Computed values

With r²SCAN, we obtain for the 96 O atoms in amorphous InGaZnO4 (a-InGaZnO4) (quenched sample no. 7, free of defects) (remark: not checked against measurements; a learned potential made the glass) an average initial-state O 1s binding energy shift of the 3 atoms bonded to 3 In and 1 Zn, relative to the average over all O atoms of 0.10 eV, an average initial-state O 1s binding energy shift of the 8 atoms bonded to 1 In and 2 Ga, relative to the average over all O atoms of -0.04 eV, a mean O 1s core-level binding-energy shift for the 4 sites with 1 In, 2 Ga and 1 Zn nearest neighbors (initial state, relative to the mean of all O sites) of 0.23 eV, a mean O 1s core-level binding-energy shift for the 10 sites with 1 In, 1 Ga and 1 Zn nearest neighbors (initial state, relative to the mean of all O sites) of -0.33 eV, a mean O 1s core-level binding-energy shift for the 17 sites with 1 In, 1 Ga and 2 Zn nearest neighbors (initial state, relative to the mean of all O sites) of 0.01 eV and an average initial-state O 1s binding energy shift of the 3 atoms bonded to 1 In and 2 Zn, relative to the average over all O atoms of -0.59 eV.